Computed values

Crystal  Symmetry  Theory  Reflectance at 589 nm [%]  Refractive index at 589 nm  Extinction coefficient at 589 nm  Refractive index at 193 nm  Extinction coefficient at 193 nm
Ti2VSi2  P4/mbm  mBEEF  50.34  3.321  2.843  2.079  2.155